Simulation summary

## O vacancy with added H near the amorphous SiO₂/amorphous InGaZnO₄ interface (model 2), a-SiO₂ side of interface 2, d = 0.5 Å
HISS results
remark: one site in one model; includes a wider rearrangement of the stack; the passivant doesn't stay bonded at the defect; its depth differs with its charge; not checked against measurements
dissociation energy for release of a free H atom, EF = E_VBM of a-InGaZnO₄: 5.92 eV
Eb(H) at EF = midgap of a-InGaZnO₄ (vs. free H atom, Eb > 0 means bound): 4.15 eV

## single Ti-for-Sc substitution 2.6 Å under the mixed Al–Sc termination of Al₃Sc(111)
rev-vdW-DF2 results
remark: this method missed its lab check on pure metals
Ti-for-Sc substitution energy vs. solid titanium and scandium: 0.28 eV
seg. energy (ref. like site at depth 4.9 Å, negative favors this site): -0.05 eV

## interstitial H near the SiO₂/Si₀.₇₅Ge₀.₂₅(110) interface, with the Si₀.₇₅Ge₀.₂₅ strained to Si, 0.6 Å into the Si0.75Ge0.25 from interface 2, bonded to 1 O at charge +1, bonded to 1 Si at charge -1
DFT-HSE06 results
remark: one site in one model; a metastable level; this method missed its lab check
trap energy ET − EV for the 0/-1 transition, with respect to the Si₀.₇₅Ge₀.₂₅ valence band: 0.30 eV
distance below the Si₀.₇₅Ge₀.₂₅ CBM of the Fermi level at which charge states 0 and -1 have equal formation energy: 0.60 eV
0/-1 CTL referenced to the VBM of amorphous SiO₂: 4.17 eV
depth of the (0/-1) defect level below the conduction band edge of amorphous SiO₂: 3.31 eV

## bond-breaking step that turns adsorbed AlCl₃F into adsorbed AlCl₂F plus chlorine adatom on Al/Ir-terminated IrAl(110)
r²SCAN+rVV10//rev-vdW-DF2 results
remark: the same calculation in rev-vdW-DF2 missed its lab check
ETS − EIS, with the adsorbed reactant as initial state: 0.55 eV

## clean (001) surface of monoclinic HfO₂, ordered monolayer of the alcohol C12H26O (R-OH → RO* + H*, R = dodecyl, H* on a surface anion), grafting density 2.53 molecules/nm², 2 per simulation cell
rev-vdW-DF2 results
remark: this kind of calculation missed its lab check; includes a rearrangement of the surface
film thickness from the topmost atom of the uncoated substrate to the topmost atom of the monolayer, ignoring hydrogen: 8.2 Å

## methylated amorphous SiO₂ with 2.8 Si-CH₃/nm² and 1.4 OH/nm² (model of SiOCH), reaction O-[C5H15N2Si]* + Ru(EtCp)2 → O-Ru(EtCp)* + [C5H15N2Si]EtCp (Ru(EtCp)2 = bis(ethylcyclopentadienyl)ruthenium) at a full inhibitor layer of tris(dimethylamino)(methyl)silane (bound by SiMe(NMe2)3 + H* → SiC5H15N2* + C2H7N; 0.7 per nm²), 1.45 nm² periodic slab model
HSE06-D3(BJ)//r²SCAN+rVV10 results
remark: not checked against measurements; from a constrained structure, not a true saddle; one patch of a glass that a learned potential made; the slab may have a lower form
saddle-point energy relative to the isolated reactants: 3.72 eV
energy barrier with respect to the adsorbed state: 4.51 eV

## bare Cu(100) surface, ordered monolayer of the thiol C8H18S (R-SH → RS* + ½ H2, R = octyl), grafting density 5.26 molecules/nm², 2 per simulation cell
rev-vdW-DF2 results
remark: this kind of calculation missed its lab check; without the metal adatoms that real thiolates bind; such tilts were far too large
mean polar angle of the tail axes w.r.t. the surface normal: 30.5 deg

## isolated Y⁰–Lu⁰ atom pair, collision: head-on, energy: CM frame, electronic state: lowest found
scalar-relativistic MP2 results
remark: not checked against measurements; less sure, as one determinant describes the pair poorly
distance of closest approach at 3000 eV: 0.511 Å

## Rh6 on S-deficient monolayer MoS₂ (freestanding, one S vacancy per 16 top S sites), lowest total energy among the structures sampled, no cluster-surface reaction
DFT-PBEsol results
remark: the same calculation in r2SCAN+rVV10 missed its lab check; each separated part has a vacancy of its own; rests on an intact structure that is metastable against reacting with the surface
average adatom–adatom binding energy per atom of the cluster, isolated-adatom reference (positive = attractive): -0.44 eV
ΔE for detaching one adatom to infinite separation on the surface: -0.59 eV
E_4 + E_2 − EN (adsorbed clusters, N the total number of atoms): -0.57 eV
E_3 + E_3 − EN (adsorbed clusters, N the total number of atoms): -1.39 eV

## third intermediate in the aqueous cleavage of the In-As bond of In(OH)2(H2O)-AsH2 (a cluster model of InAs) by HF2⁻, 3 further explicit waters, etchant at 1 mol/L, a path on which the metal first binds the new group; at this point: with the bond whole and a new group other than water on the metal
ωB97M-V/SMD//B3LYP-D4 results
WBI(In–As_leaving): 0.59
q_IAO(central In): 1.47 e
partial charge on the leaving arsenic from intrinsic atomic orbital analysis: 0.33 e

## Y₄C₅ (No. 55), r²SCAN geometry, c < a < b setting
DFT-HSE06 results
Sharvin conductance per unit area through the (111) plane: 0.391 ×10¹⁵ S/m²

## amorphous InGaZnO₄ generated with a cooling rate of 270 K/ps, O atom (bonded to 1 In, 1 Ga and 1 Zn; 2.52 Å from the defect) at interstitial H (charge -1; as H on metal; nearest metals In at 1.8 Å, Zn at 2.0 Å, Zn at 2.5 Å, Ga at 3.2 Å and Zn at 3.2 Å)
LAK on r²SCAN geometries results
remark: such values missed their lab check; a learned potential made the glass; usually not the lowest form at this charge; includes a lasting rearrangement of the glass
NQCC C_Q for ¹⁷O: 5.80 MHz

## oxidation of the Si–Ge linkage in the SiGe model compound SiH(GeH₃)F–GeH₃ with AcOOH in H2O, 3 additional explicit water molecules, 1 M etchant, stepwise oxidation
ωB97M-V/C-PCM//B3LYP-D4 results
remark: this method missed its lab check; in ωB97M-V/SMD it lies below a neighboring minimum, so is no barrier from that side
G_rel of the Si–O bond-forming, H-transfer transition state TS1 (25 °C, zero at separated reactants): 45.8 kJ mol⁻¹

## a C dangling bond (backed by three Si) near the interface of SiO2 on the polar faces of 4H-SiC, 0.8 Å into the 4H-SiC from interface 2, the C face, (000-1), of 4H-SiC against SiO2, total charge 0, reaction: C• + H2O → C-OH + H
RPBE results
remark: one path at one site in one model; the released atom ends up bonded, not free; an end point may not be fully relaxed; not checked against measurements
apparent reaction barrier measured from the isolated neutral dangling bond and gaseous H₂O: 3.26 eV
final-state energy relative to the isolated neutral dangling bond and gas-phase H₂O: 2.44 eV

## interstitial-type H defect near the boundary of non-crystalline Al₂O₃ on non-crystalline In₃GaZn₂O₈, 3.2 Å into the amorphous Al₂O₃ from interface 1, bonded to 1 O in charge +1 and to 2 Al + 1 Zn in charge -1, EF at the VBM of amorphous In₃GaZn₂O₈, vs. H₂ molecules
DFT-r2SCAN results
remark: one site in one model; not checked against measurements
E^f (q = +1): -1.98 eV
E^f (q = 0): 2.43 eV

## amorphous indium-gallium oxide (1:1 In:Ga), O atom (neighbours In at 2.12 Å (which has 5 O), In at 2.17 Å (6 O), In at 2.20 Å (6 O), In at 2.30 Å (6 O)), pristine, quenched model 3
DFT-r2SCAN results
remark: not checked against measurements; a learned potential made the glass
initial-state O 1s core-level shift (CLS) from the mean O binding energy in the defect-free film: 0.12 eV